DFT results

α-cristobalite SiO2(101) with 4.9 single silanols per nm², reaction O-Zr(NEtMe)3* + NH3 → O-Zr(NH2)(NEtMe)2* + HNEtMe (co-reactant's ligand exchange; following O-H* + Zr(NEtMe)4 → O-Zr(NEtMe)3* + HNEtMe; the grafted Zr is bonded to one O and one OH of the surface), 1.63 nm² cell by HSE06-D3(BJ)//r2SCAN+rVV10 (remark: r2SCAN+rVV10 missed its lab check on barriers; a lower path may exist; the path ends above the lowest product, and the step's own rise may be far lower) -> ΔE‡_overall, largest rise from any state to a subsequent one, desorption step included 1.21 eV
Cl-covered Ge(001)-2×1, reaction SiH3(g) + Cl* → SiH3Cl(g) (abstraction by a radical) at a surface Sn atom next to Ge, 2.56 nm² cell by HSE06-D3(BJ)//r2SCAN+rVV10 (remark: r2SCAN+rVV10 missed its lab check on barriers; no saddle was found) -> ΔE‡_overall, largest rise from any state to a subsequent one, desorption step included 0.37 eV
GaN(0001) with a mixed termination of 75% Ga–OH and 25% Ga–H₂O, etch step *Ga + *OH + HF(g) + H2O(g) → *Ga-F + H2O(g) + H2O(g) (HF turning OH into H2O, with H2O as the proton's relay), 1.05 nm² cell by ωB97M-V//r2SCAN+rVV10 (remark: not checked against measurements; a barrierless path may exist; a higher saddle may lie on the way; a lower path may exist; other bonds change too; the polar slab has an unscreened field; the surface is metastable, as it has a lower form) -> max_(i<j) (E_j − E_i) along the reaction path, including desorption 1.00 eV
uncovered monoclinic ZrO₂ (1̄11), etch step *Zr + *OH + HBr(g) → *Zr-Br + H2O(g) (HBr turning OH into H2O; once the site has reacted with 1 HBr), 1.33 nm² cell by RPBE//r2SCAN+rVV10 (remark: not checked against measurements; a higher saddle may lie on the way) -> max_(i<j) (E_j − E_i) along the reaction path, including desorption 0.11 eV
outward diffusion of C at the Ti(0001) surface, 1.9 C atoms/nm², from its most stable site up to 2.15 Å deep to that on the surface by rev-vdW-DF2 (remark: this method missed its lab check; magnetic, but relaxed without spin) -> overall barrier height excluding zero-point energy 0.87 eV, ZPE correction to E_a -0.04 eV, rate prefactor ν at 300 °C 1e+13 s⁻¹
(0001) surface of α-Al₂O₃, hydroxylated with 15.3 bridging OH per nm², reaction O-H* + Sn(tBu)(NMe2)3 → O-Sn(tBu)(NMe2)2* + HNMe2 (first ligand exchange), 1.37 nm² cell by r2SCAN+rVV10 (remark: this method missed its lab check on barriers; a lower path may exist; includes a rearrangement after desorption) -> effective activation barrier E_eff (maximum height of any state above any preceding state, desorption included) 0.90 eV
a-Si₂N₂O (1.7 NH₂ nm⁻², 3.4 OH nm⁻², 3.4 NH nm⁻²), etch step (*N)(*O)2Si(NH2) + HF(g) + H2O(g) → (*N)(*O)SiF(NH2) + *OH + H2O(g) (HF breaking the Si-O back bond, with H2O as the proton's relay), at the Si that starts bonded to O at 1.63, O at 1.64, N at 1.71 and N at 1.72 Å, whose 1.63 Å bond breaks, 1.18 nm² cell by RPBE//r2SCAN+rVV10 (remark: r2SCAN+rVV10 missed its lab check on barriers; a better way to the gas may need less; a higher saddle may lie on the way; a lower path may exist; its edge-sharing tetrahedra may be unusually reactive; one patch of a glass that a learned potential made; one site of one small amorphous model; the surface is metastable, as it has a lower form) -> ΔE_overall (maximum of later-state minus earlier-state energy, incl. desorption) 1.36 eV
outward diffusion of O at the Al-terminated γ-TiAl(110) surface, indices of the four-atom cell, the most weakly bound atom of an adsorbed layer of 10.2 O atoms/nm² (7 per cell), with the others left on the surface, from its most stable site 2.15 to 5 Å deep to that up to 2.15 Å deep by rev-vdW-DF2 (remark: not checked against measurements) -> overall barrier height excluding zero-point energy 0.97 eV, ZPE correction to E_a -0.03 eV, rate prefactor ν at 300 °C 8.2e+12 s⁻¹
inward diffusion of F at the Ru/Si-terminated CsCl-type RuSi(110) surface, the most weakly bound atom of an adsorbed layer of 5.5 F atoms/nm² (4 per cell), with the others left on the surface, from its most stable site on the surface to that 2.15 to 4.3 Å deep by RPBE on rescaled rev-vdW-DF2 geometries (remark: not checked against measurements; metastable, as a structure with another adatom moved lies lower; a lower route may have been missed; a lower minimum on the outer side makes the barrier from there higher; the saddle leads to a state with a displaced host atom; the saddle leads to a state with another adatom moved) -> overall barrier height excluding zero-point energy 4.79 eV
hydroxylated m-HfO₂(001), OH_br density = 7.6 nm⁻² (br = bridging), reaction O-H* + Ta(NMe2)5 → O-Ta(NMe2)4* + HNMe2 (first ligand exchange), 1.06 nm² cell by rev-vdW-DF2//r2SCAN+rVV10 (remark: r2SCAN+rVV10 missed its lab check on barriers; the path ends above the lowest product, and the step's own rise may be far lower) -> ΔE‡_overall, largest rise from any state to a subsequent one, desorption step included 0.32 eV
Si penetration into Nb(110), 1.6 Si atoms/nm², from its most stable site on the surface to that 2.15 to 4.3 Å deep by r2SCAN+rVV10 on rescaled rev-vdW-DF2 geometries (remark: not checked against measurements; a lower route may have been missed; the saddle leads to a state with a displaced host atom) -> overall barrier height excluding zero-point energy 3.38 eV
La₂O₃ (0001) (hexagonal, hydroxylated, 10.0 OH/nm²), reaction O-H* + O-Ta(NMe2)4* → (O)2Ta(NMe2)3* + HNMe2 (later ligand exchange; following O-H* + Ta(NMe2)5 → O-Ta(NMe2)4* + HNMe2; the grafted Ta is bonded to one O of the surface), 1.20 nm² cell by ωB97M-V//r2SCAN+rVV10 (remark: r2SCAN+rVV10 missed its lab check on barriers; the path ends above the lowest product, and the step's own rise may be far lower) -> ΔE‡_overall, largest rise from any state to a subsequent one, desorption step included 1.33 eV
hydroxylated β-Ga₂O₃(010) with 5.8 terminal and 5.8 bridging OH/nm², reaction O-H* + SnMe(NMe2)3 → O-SnMe(NMe2)2* + HNMe2 (first ligand exchange), 1.37 nm² cell by HSE06-D3(BJ)//r2SCAN+rVV10 (remark: r2SCAN+rVV10 missed its lab check on barriers; a barrierless path may exist; the path ends above the lowest product, and the step's own rise may be far lower) -> ΔE‡_overall, largest rise from any state to a subsequent one, desorption step included 0.97 eV
bare GaAs(110), etch step (*As)2(*AsF)GaF → the surface without it + GaF(g) (GaF leaving; once the site has reacted with 1 F2), 1.35 nm² cell by RPBE//r2SCAN+rVV10 (remark: not checked against measurements; a spin crossing wasn't calculated; it's only for a move to another site; the saddle may be that of another motion) -> ΔE_overall (maximum of later-state minus earlier-state energy, incl. desorption) 2.05 eV
diamond(100)-(2×1), with one H on each dimer atom, etch step (*C)2(*CH)CH + O(g) → (*C)2(*CH)C• + OH(g) (O• taking H), 1.01 nm² cell by rev-vdW-DF2//r2SCAN+rVV10 (remark: r2SCAN+rVV10 missed its lab check on barriers; a spin crossing wasn't calculated; no saddle was found; other bonds change too; semilocal DFT tends to lower or remove radicals' barriers) -> max_(i<j) (E_j − E_i) along the reaction path, including desorption 1.20 eV
F penetration into Pd(111), the most weakly bound atom of an adsorbed layer of 5.0 F atoms/nm² (3 per cell), with the others left on the surface, from its most stable site on the surface to that 2.15 to 4.3 Å deep by RPBE on rescaled rev-vdW-DF2 geometries (remark: not checked against measurements; the saddle leads to a state with a displaced host atom) -> overall barrier height excluding zero-point energy 2.92 eV